First-principles data

tetragonal La2Ni4GeSb3 in P-4m2 by r2SCAN → volume 19.4 Å³ per atom
La6GaSn2 in P-62m by r2SCAN → volume 33.6 Å³ per atom